DFT results

Ti3V3C (Fd-3m) | DFT (r2SCAN) | formation energy: -0.2 eV atom⁻¹
Rb3TaO8 (I-42m) | DFT (r2SCAN) | ρ: 4.67 g/cm³ | energy above the convex hull of competing phases: 97 meV atom⁻¹ | E_coh per atom: 4.31 eV atom⁻¹
Ag5YSr2S6 (C2/m) | hybrid DFT (HSE06) | Heyd–Scuseria–Ernzerhof (HSE06) bulk modulus B: 58 GPa | HSE06 shear modulus G: 23 GPa | modulus of elasticity (HSE06): 61 GPa
Mg2HgZn2Se5 (I-4m2) | DFT (r2SCAN) | formation energy: -1.0 eV atom⁻¹
LaFeTeO6 (P-31c) | r2SCAN+U | calculated Eg^dir: 2.79 eV
PdY(010) slab (Cmcm) | DFT (r2SCAN) | ΔE_ads of undissociated CH4 at the r²SCAN level: -0.13 eV
SrCsI3 (Cmcm) | DFT (r2SCAN) | ion-clamped dielectric constant (r²SCAN): 3.13
AlRbO2(111) slab (Fd-3m) | band alignment in G0W0 (on r2SCAN's bands) (remark: from the mean of two faces 0.8 eV apart; the crystal distorts in a learned potential) | IP (G0W0): 6.65 eV | electron affinity from one-shot GW: 0.03 eV
SrPd4Bi12 (Im-3) | r2SCAN+rVV10 | magnetic moment per atom: 0.0 μ_B/atom
Ge3Te4(01-15) slab (R-3m) | r2SCAN+rVV10 | E_surf: 0.4 J m-2
holmium gallium garnet (Ga5Ho3O12) | DFT (r2SCAN) (remark: 4f moments left out) | magnetic moment per atom: 0.0 μ_B/atom
RhSe2Cl7(11-1) slab (P21/c) | r2SCAN+rVV10 (remark: perhaps lowered by a distortion) | E_surf: 0.1 J m-2
Ga3CuAs2Te2 (P-4m2) | hybrid DFT (HSE06) | magnetic moment per atom: 0.0 μ_B/atom
CoNi2Se4(20-1) slab (C2/m) | DFT (r2SCAN) | adsorption energy of COOH calculated with the r²SCAN functional: -0.20 eV | adsorption energy of HCOO calculated with the r²SCAN functional: -0.54 eV | r2SCAN adsorption energy difference (COOH minus HCOO): 0.348 eV
Al31InBa16O64 (P1) | hybrid DFT (HSE06) | calculated VBM–CBM gap: 5.6 eV
SnGa2ZnN4 (I-42m) | hybrid DFT (HSE06) | calculated VBM–CBM gap: 1.9 eV
ZrPt2In7 (I4/mmm), neutral In vacancy, In-rich | DFT (r2SCAN) | defect formation energy: 0.3 eV
normal spinel In2MgS4 | G0W0 with the Bethe-Salpeter equation (from r2SCAN) | calculated optical band gap (G0W0-BSE): 2.96 eV | lowest direct exciton energy (G0W0+BSE): 2.96 eV | calculated binding energy of the exciton associated with the optical gap: 0.16 eV
Ti2ZnAl3 (Cmmm) | DFT (r2SCAN) | shear modulus: 87 GPa | elastic modulus: 210 GPa
TiHf2O6 (Pbcn) | G0W0 from r2SCAN (with r2SCAN's spin-orbit coupling added) | calculated direct QP gap (G₀W₀+SOC): 5.50 eV | calculated difference between the direct and fundamental band gaps (G0W0+SOC): 0.05 eV
Ca3SiO (Pnma) | r2SCAN+rVV10 | ρ: 2.65 g/cm³ | energy above the convex hull of competing phases: -30 meV atom⁻¹ | E_coh per atom: 4.54 eV atom⁻¹
InPtMg(011) slab (Pnma) | r2SCAN+rVV10 | work function φ: 3.6 eV
Zn2Ir2La(112) slab (I4/mmm), sites: 1 | RPA, on RPBE's structures | adsorption energy ΔE_ads of H at the random-phase approximation (RPA) level: -0.45 eV
Pt5GdSb (R-3) | DFT (r2SCAN) | ρ: 16.23 g/cm³ | energy above the convex hull of competing phases: 3 meV atom⁻¹ | E_coh per atom: 5.72 eV atom⁻¹ | D(EF): 0.41 per eV per atom